DFT results

* SrAgCrSe3 [P21/m, no. 11]: AM05+U largest atomic spin magnetic moment 3.524 μB
* InMnI3, (110) surface slab, thickness ≈ 8 Å, indices referred to the ordered cell: DFT-PBEsol (remark: not the ground state) largest atomic spin magnetic moment 4.329 μB
* BaAuFeF6 [C2, no. 5]: DFT-PBEsol (remark: doubtful: two programs disagree under PBEsol) largest atomic spin magnetic moment 4.101 μB
* Cs2LiFeCl6 [Fm-3m, no. 225]: DFT (r2SCAN) (remark: not the ground state) largest atomic spin magnetic moment 4.068 μB
* SrFeRuO6 [P312, no. 149]: hybrid DFT (HSE06) (remark: doubtful) largest atomic spin magnetic moment 2.612 μB
* Ba2CaRuO6 [Fm-3m, no. 225], (110) facet, t_film = 11.7 Å: hybrid DFT (HSE06) (remark: not the ground state) largest atomic spin magnetic moment 1.754 μB
* perovskite MnTiO3, (001) facet, t_film = 10.2 Å: DFT (r2SCAN) (remark: not the ground state) largest atomic spin magnetic moment 4.511 μB
* UWB4 [Cmmm, no. 65]: hybrid DFT (HSE06) (remark: doubtful) largest atomic spin magnetic moment 1.560 μB
* AgCuAsO4 [I-4, no. 82], neutral Ag antisite on the Cu site (Ag_{Cu}), supercell size: 28 atoms: DFT (r2SCAN) largest atomic spin magnetic moment 0.649 μB
* tetradymite-type Sb2SeTe2 [R-3m, no. 166], Ti atom occupying a Sb lattice site (Ti_{Sb}), 1/14 substitution: HSE06+D3(BJ) largest atomic spin magnetic moment 0.830 μB
* Sr2CuCrO3S [P4/nmm, no. 129], (100) facet, t_film = 9.7 Å: DFT-PBEsol largest atomic spin magnetic moment 2.342 μB
* YCo2P2 [P4/nmm, no. 129], (100) facet, t_film = 7.7 Å: DFT (r2SCAN) (remark: doubtful) largest atomic spin magnetic moment 0.143 μB
* Ga3AlPAs3 [P3m1, no. 156], neutral Ga vacancy (V_{Ga}) (next to 3 As and 1 P), supercell size: 32 atoms: SCAN largest atomic spin magnetic moment 0.226 μB
* rutile SnO2 [P42/mnm, no. 136], As atom occupying an O lattice site (As_{O}), 1/16 substitution: PBEsol+SOC largest atomic spin magnetic moment 0.346 μB, maximum absolute local orbital moment 0.006 μB
* Cs2MnBr6, (111) surface slab, thickness ≈ 12 Å, indices referred to the ordered cell: hybrid DFT (HSE06) largest atomic spin magnetic moment 3.479 μB
* WVS3Se [P3m1, no. 156], neutral vanadium vacancy (Vac_{V}) (next to 3 S and 3 Se), supercell size: 36 atoms: HSE06+D3(BJ) largest atomic spin magnetic moment 1.118 μB
* UAl3 [Pm-3m], (111) surface, 12.2 Å film: LDA (VWN) (remark: not the ground state) largest atomic spin magnetic moment 2.082 μB
* MgCoF5 [C2/c, no. 15]: DFT (LDA) (remark: not the ground state) largest atomic spin magnetic moment 3.146 μB
* VP2O7 [P1, no. 1]: DFT-PBEsol (remark: doubtful: it relaxed to a cell whose proportions differ from the given one's by over 8%) largest atomic spin magnetic moment 0.725 μB
* Tm, (001) surface slab, ≈8 Å thick, Tm → Zr substitution at the outermost Tm sites: DFT (r2SCAN) largest atomic spin magnetic moment 1.784 μB
* delafossite LaCuO2 [R-3m], Bi substituting for Cu, 1 in 8: vdW-DF-cx (remark: doubtful: the result may have an error that comes from the set-up or the analysis) largest atomic spin magnetic moment 0.598 μB
* BaMoF6 [R-3m, no. 166]: DFT-PBEsol largest atomic spin magnetic moment 1.226 μB
* Ta2VO6 [P-31m, no. 162]: r²SCAN+rVV10 largest atomic spin magnetic moment 2.569 μB
* MnGeTe3 [R-3, no. 148]: HSE12 largest atomic spin magnetic moment 4.499 μB